{"formula": "gas-phase fragmentation of the SnF3I⁻ anion to SnF2I⁻ and atomic fluorine", "xc": "ωB97M-V//ωB97X-D3(BJ)", "remark": "not checked against measurements", "ΔE of dissociation at 0 K [eV]": 3.16}
{"formula": "gas-phase unimolecular decomposition of the IrH(CO)4 cation to the IrH(CO)3 cation and neutral CO", "xc": "ωB97M-V//ωB97X-D3(BJ)", "remark": "not checked against measurements; far from the other functionals", "ΔE of dissociation at 0 K [eV]": 1.38}
{"formula": "the gas-phase dissociation BCl2(OEt)⁻ → BCl2 + OEt⁻", "xc": "ωB97M-V//ωB97X-D3(BJ)", "remark": "not checked against measurements; the ion is at best metastable; a dipole-bound anion wouldn't show in this basis", "ΔE of dissociation at 0 K [eV]": 3.90}
{"formula": "gas-phase cleavage of the parent ion TaCl3⁺ into the fragment ion TaCl2⁺ and atomic Cl", "xc": "ωB97M-V//ωB97X-D3(BJ)", "remark": "not checked against measurements", "ΔE of dissociation at 0 K [eV]": 4.99}
{"formula": "gas-phase fragmentation of the SiFBr2⁻ anion to SiBr2⁻ and atomic fluorine", "xc": "ωB97M-V//ωB97X-D3(BJ)", "remark": "not checked against measurements", "ΔE of dissociation at 0 K [eV]": 6.24}
{"formula": "the gas-phase dissociation InEt(hmds)⁻ → In(hmds)⁻ + C2H5", "case": "hmds: bis(trimethylsilyl)amido", "xc": "ωB97M-V//ωB97X-D3(BJ)", "remark": "not checked against measurements", "ΔE of dissociation at 0 K [eV]": 2.13}
{"formula": "gas-phase dissociation MgCp⁻ → Mg + Cp⁻", "xc": "ωB97M-V//ωB97X-D3(BJ)", "remark": "not checked against measurements", "ΔE of dissociation at 0 K [eV]": 0.98}
{"formula": "gas-phase dissociation CHF2OCH3⁻ (in loosely held pieces) → CHF2 + OCH3⁻", "case": "parent molecule: difluoromethyl methyl ether", "xc": "ωB97M-V//ωB97X-D3(BJ)", "remark": "not checked against measurements; the ion is at best metastable", "ΔE of dissociation at 0 K [eV]": 2.76}
{"formula": "gas-phase release of a singly charged oxygen cation from BrNO⁺ to form NBr", "xc": "ωB97M-V//ωB97X-D3(BJ)", "remark": "not checked against measurements", "ΔE of dissociation at 0 K [eV]": 9.42}
{"formula": "gas-phase dissociation ZnCl(acac)⁻ → ZnCl + acac⁻", "case": "acac: acetylacetonato", "xc": "ωB97M-V//ωB97X-D3(BJ)", "remark": "not checked against measurements", "ΔE of dissociation at 0 K [eV]": 1.99}
{"formula": "gas-phase elimination of an atomic chlorine anion from WCl2Br3⁻ to leave WClBr3", "xc": "ωB97M-V//ωB97X-D3(BJ)", "remark": "not checked against measurements; far from the other functionals", "ΔE of dissociation at 0 K [eV]": 2.69}
{"formula": "gas-phase dissociation SeMe(CF3)⁻ (in loosely held pieces) → SeMe⁻ + CF3", "xc": "ωB97M-V//ωB97X-D3(BJ)", "remark": "not checked against measurements", "ΔE of dissociation at 0 K [eV]": 1.33}
{"formula": "gas-phase cleavage of the parent ion TiF3Cl⁺ into the fragment ion TiF3⁺ and atomic Cl", "xc": "ωB97M-V//ωB97X-D3(BJ)", "remark": "not checked against measurements", "ΔE of dissociation at 0 K [eV]": 1.31}
{"formula": "gas-phase unimolecular decomposition of the SiCl2(OH2) cation to the SiCl2 cation and neutral H2O", "xc": "ωB97M-V//ωB97X-D3(BJ)", "remark": "not checked against measurements", "ΔE of dissociation at 0 K [eV]": 1.83}
{"formula": "the gas-phase dissociation HfCp(NMe2)2⁻ → HfCp(NMe2)⁻ + NMe2", "xc": "ωB97M-V//ωB97X-D3(BJ)", "remark": "not checked against measurements; more diffuse functions might bind the anion more; the ion is at best metastable", "ΔE of dissociation at 0 K [eV]": 3.59}
{"formula": "the gas-phase dissociation Zn(Me-amd)⁺ → Zn + Me-amd⁺ (rearranged)", "case": "Me-amd: N,N'-dimethylacetamidinato", "xc": "ωB97M-V//ωB97X-D3(BJ)", "remark": "not checked against measurements", "ΔE of dissociation at 0 K [eV]": 2.77}
{"formula": "the gas-phase dissociation MoCl4(PMe3)⁻ → MoCl3(PMe3)⁻ + Cl", "xc": "ωB97M-V//ωB97X-D3(BJ)", "remark": "not checked against measurements", "ΔE of dissociation at 0 K [eV]": 3.87}
{"formula": "gas-phase dissociation Ru(CO)3(py)⁺ → Ru(CO)3⁺ + pyridine", "case": "py: pyridine", "xc": "ωB97M-V//ωB97X-D3(BJ)", "remark": "not checked against measurements; far from the other functionals", "ΔE of dissociation at 0 K [eV]": 2.54}
{"formula": "gas-phase dissociation CH2=CMeCOOMe⁻ → CH3C(CH2)CO2 + CH3⁻", "case": "parent molecule: methyl methacrylate", "xc": "ωB97M-V//ωB97X-D3(BJ)", "remark": "not checked against measurements; the ion is at best metastable", "ΔE of dissociation at 0 K [eV]": 3.57}
{"formula": "the gas-phase dissociation Ru(O2CH)3⁺ → Ru(O2CH)2⁺ + O2CH", "xc": "ωB97M-V//ωB97X-D3(BJ)", "remark": "not checked against measurements", "ΔE of dissociation at 0 K [eV]": 2.90}
{"formula": "gas-phase dissociation AlH3(CO)⁺ (in loosely held pieces) → AlH2(CO)⁺ + H", "xc": "ωB97M-V//ωB97X-D3(BJ)", "remark": "not checked against measurements", "ΔE of dissociation at 0 K [eV]": 1.10}
{"formula": "gas-phase release of a singly charged hydrogen cation from SbH2(SiH3)⁺ to form SbH(SiH3)", "xc": "ωB97M-V//ωB97X-D3(BJ)", "remark": "not checked against measurements", "ΔE of dissociation at 0 K [eV]": 7.67}
{"formula": "the gas-phase dissociation SbH2Br⁺ (rearranged) → SbH2⁺ + Br", "xc": "ωB97M-V//ωB97X-D3(BJ)", "remark": "not checked against measurements", "ΔE of dissociation at 0 K [eV]": 2.14}
{"formula": "the gas-phase dissociation BCl2(NSi2H6)⁺ → BCl2 + NSi2H6⁺ (rearranged)", "xc": "ωB97M-V//ωB97X-D3(BJ)", "remark": "not checked against measurements", "ΔE of dissociation at 0 K [eV]": 1.90}